Simulation summary

Ge3Si3N8 (Pm), +2.25% biaxial strain in the (001) plane by PBEsol (remark: doubtful) → hole mass (harmonic mean over directions) 1.178 m_e, energy relative to the unstrained cell 13.86 meV/atom
RbNaH2 (P4/mmm) by PBE (remark: doubtful) → hole mass (harmonic mean over directions) 0.905 m_e
silicon diphosphate (P63/m), -1% (0001) biaxial strain by LDA → hole mass (harmonic mean over directions) 1.808 m_e
ordered Sn0.25Si0.75O2 (Fmm2), at p = 3 GPa by PBE (remark: doubtful) → hole mass (harmonic mean over directions) 2.042 m_e
rock-salt rubidium fluoride, -2% (110) biaxial strain by PBEsol (remark: doubtful) → hole mass (harmonic mean over directions) 2.849 m_e
strontium aluminum tantalate (P4/mmm) by LDA → hole mass (harmonic mean over directions) 1.245 m_e
Cs2PbF6 (Fm-3m) by PBE (remark: doubtful) → hole mass (harmonic mean over directions) 9.320 m_e
HfSn2SiO8 (Pmmm), -1% biaxial strain in the (001) plane by PBE → hole mass (harmonic mean over directions) 2.209 m_e
ordered Ge0.25Si0.75O2 (C2/m), +2% [001] uniaxial strain by PBEsol → hole mass (harmonic mean over directions) 1.308 m_e, energy relative to the unstrained cell 2.652 meV/atom, uniaxial stress, positive in tension 5.360 GPa
BiSbTe3, free-standing 2D crystal, biaxial strain ε_∥ = +1% by PBEsol → hole mass (harmonic mean over directions) 0.496 m_e, energy relative to the unstrained cell 1.417 meV/atom, mean in-plane stress, positive in tension 0.710 N/m
MgSnGe2N4 (Cm) by PBEsol → hole mass (harmonic mean over directions) 0.796 m_e
KCaCO3F (P-6m2) by PBE (remark: doubtful) → hole mass (harmonic mean over directions) 1.580 m_e